First-principles data

compound & symmetry & case & theory & remark & result \\
\hline
4H-carborundum & - & Mg_Si–Mg_Si center, energetically preferred configuration in each charge state & HSE06 & the spin is unsure; not checked against measurements & CTL (+1/0) referenced to the valence band edge, cell volume changed hydrostatically by -1.5% 0.350 eV; CTL (+1/0) referenced to the valence band edge, cell volume changed hydrostatically by +1.5% 0.351 eV; ε(+1/0) − E_VBM at -2% biaxial (001) strain 0.377 eV; ε(+1/0) − E_VBM at +2% biaxial (001) strain 0.207 eV; defect level E(+1/0) − E_v in the most stable orientation, uniaxially stressed along [100] to -1% strain 0.289 eV; defect level E(+1/0) − E_v in the most stable orientation, uniaxially stressed along [100] to +1% strain 0.279 eV \\
fluorinated α-Al2O3(1-102), with 8.2 terminal F and 8.2 bridging F per nm² & - & Cl atom (in Cl3Hf; bonded to Hf; one of 3 alike) of reacted HfCl4 (split into Cl3Hf (on F) and Cl (on Al)), coverage 0.82 per nm² & r2SCAN+rVV10 & the surface is metastable, as it has a lower form; other products may be lower & Cl–Hf bond length 2.29 Å; z coordinate relative to the highest non-hydrogen atom of the slab without adsorbate 2.3 Å \\
rutile GeO2 (P42/mnm) with Nb at 6.25% of the Ge positions and a dopant density of 2.2 × 10²¹ /cm³ & - & regularly spaced neutral dopants, constrained to the pristine r2SCAN cell, no SO coupling & TASK on r2SCAN geometries & not checked against measurements & band center of the majority-spin Nb d impurity band in the conduction band relative to E_VBM 4.45 eV; bottom of the majority-spin Nb d level in the conduction band, above the valence band edge 4.21 eV; E_top(majority-spin Nb d, CB) − E_VBM 4.62 eV; filling of the majority-spin niobium d level in the conduction band 0.0 %; localization on Nb of the majority-spin Nb d level in the CB 76 % \\
monoclinic hafnium(IV) oxide & - & N_O–Nb_Hf center, charge +1, spin 1/2, on the O site with 3 Hf at a mean 2.08 Å, about C1 symmetry, nucleus: Hf with 6 O at 2.04 to 2.24 Å and 1 N at 2.17 Å, 2.17 Å from the atom with the most spin & PBEsol on HSE06 geometries & this charge is never the stable one & Voronoi spin population of the atom 0.003 electrons \\
acid hydrolysis of the Si–N bond in the silicon nitride cluster model Si(NH2)3-NH2 by H3O⁺ in aqueous solution & - & 2 extra explicit H2O, [etchant] = 1 M, associative pathway & ωB97M-V/SMD//B3LYP-D4 & this method missed its lab check; ωB97M-V's Si-N barriers are far below those from measured etch rates & gas-phase ΔE_el part of the activation Gibbs energy at 25 °C 31.0 kJ/mol; continuum solvation term of the activation Gibbs energy ΔG‡ at 25 °C 19.7 kJ/mol; zero-point vibrational energy (ZPVE) contribution to the Gibbs energy of activation at 25 °C -12.1 kJ/mol; thermal enthalpy term in the activation free energy at 25 °C 2.8 kJ/mol; -TΔS term in the Gibbs free energy barrier at 25 °C -6.9 kJ/mol \\
NbSi2 & P6222 & free-standing 0.58 nm diameter [10-10] nanowire, 15 atoms per repeat, as Nb5Si10 & PBEsol on rescaled r2SCAN geometries & not checked against measurements; partly reconstructed from the ideal cut & formation energy per atom relative to the parent bulk crystal at 0 K 1.432 eV/atom; excess energy per unit nominal surface area at 0 K 2.29 J m⁻² \\
bare Si0.5Ge0.5(100), with buckled dimers (p(2×2)) & - & one impact of a neutral 50 eV Ar atom, incident along the normal, aimed at a point 0.1 Å from the middle of the widest gap between the top atoms, on a line that passes 0.51 Å from Ge 2.9 Å below the top and 1.52 Å from Ge 4.3 Å below the top, slab at 0 K, depths below the host's highest atom, negative above it & r2SCAN molecular dynamics & one trajectory, not a mean & slab kinetic energy at 28.8 fs 9.42 eV; slab kinetic energy at 53.6 fs 25.91 eV; slab kinetic energy at 85.5 fs 21.24 eV; slab kinetic energy at 115.4 fs 14.80 eV; slab kinetic energy at 144.4 fs 9.35 eV; slab kinetic energy at 184.8 fs 7.83 eV \\
the reaction Ti(CH3)Cl3* + AlI2* → Ti(CH3)Cl2* + AlClI2* on Al-terminated Al3Ti(110) & - & - & RPBE//rev-vdW-DF2 & - & E_TS − E_IS, with the reactants adsorbed separately as the initial state 0.54 eV \\